Simulation summary

Within SevenNet-0 (machine-learned potential), ScTaC2 [Pmmn] (-1% uniaxial strain along [100]) is found to have a strain-induced change in total energy of 1.139 meV atom⁻¹ and an axial stress under uniaxial loading (tensile positive) of -3.041 GPa.